trigonal TiNa2F6 [P-31m], neutral lithium interstitial defect (Li_i), 27-atom simulation cell; r²SCAN; largest host-atom relaxation distance: 0.433 Å
tetragonal Fe3Ti2Zr [P4/mmm], neutral iron vacancy defect (v_Fe) (next to 6 Fe, 4 Ti and 4 Zr), 54-atom simulation cell; r²SCAN; largest host-atom relaxation distance: 0.062 Å
rhombohedral WTa3C3 [R3m], neutral oxygen interstitial defect (O_i), 28-atom simulation cell; r²SCAN; largest host-atom relaxation distance: 0.075 Å
tetragonal MnCrMg6O8 [P4/mmm], neutral interstitial oxygen (O_i), 32-atom simulation cell; r²SCAN; largest host-atom relaxation distance: 0.487 Å
rhombohedral AlIn3P4 [R-3m], neutral hydrogen interstitial defect (H_i), 32-atom simulation cell; r²SCAN; largest host-atom relaxation distance: 0.616 Å
tetragonal BiSn4Au3Ba2 [P-4m2], neutral interstitial barium (Ba_i), 30-atom simulation cell; r²SCAN (remark: doubtful: a reported test of magnetic order or of stability may not show what is said of it); largest host-atom relaxation distance: 3.213 Å
monoclinic Ge7S3Se4 [Cm], neutral hydrogen interstitial defect (H_i), 42-atom simulation cell; GGA-PBEsol; largest host-atom relaxation distance: 0.339 Å
tetragonal CsF2 [I4/mmm], neutral oxygen interstitial defect (O_i), 30-atom simulation cell; r²SCAN; largest host-atom relaxation distance: 1.495 Å